Computed values

| Formula | Space group | Method | Remark | Result |
|---|---|---|---|---|
| AuCoIn₄ | R3̄m, no. 166 | MACE-MPA-0 (machine-learned potential) | - | B0 70 GPa |
| ordered Sn₀.₁₂₅Si₀.₃₇₅Ge₀.₅ | R3m, no. 160 | GGA-PBE | doubtful | density of states N(E) averaged over approximately EF ± 0.4 eV 0.080 states/eV per atom |